DFT results

r2SCAN gives La6HfSc2 in Immm a calculated band gap of 0.00 eV.
WC gives CaSnO3 in Cmcm an energy of formation of -2.42 eV per atom.
PET-MAD-S 1.6 (machine-learned potential) gives ordered Ba0.5Sr0.25Ca0.25 in No. 216 a lowest optical phonon at the zone centre (negative if imaginary) of 68.18 cm⁻¹.
N12 predicts that AlV2ScO6 in No. 146 has a density of states within about 0.4 eV of the Fermi level of 0.505 states/eV per atom, a spin polarisation near the Fermi level of 99.00 % and a largest spin moment on one atom of 1.827 μB.
r2SCAN predicts that the Ru3TaGe2 (110) surface in No. 123 (8.5 Å thick layer) has a work function of 4.57 eV.
r2SCAN gives ZnPt2RhSc4 in No. 166 a lattice constant a of 4.624 Å, a lattice constant c of 22.75 Å, a density of 8.733 g/cm³, a mean distance to the nearest neighbour of 2.805 Å and a shortest distance between two atoms of 2.791 Å.
evGW@r2SCAN predicts that the point defect Vac_P^{×} (site 2 of 2) in Al7P4As3 in No. 1 (supercell of 28 atoms) has a calculated widest gap near the Fermi level of 0.658 eV and a calculated gap between filled and empty levels of 0.594 eV.
rev-vdW-DF2 predicts that AlFe2MnNb2 in No. 63 (remark: doubtful: it includes the strain energy of another functional's geometry) has an energy of formation of -0.27 eV per atom.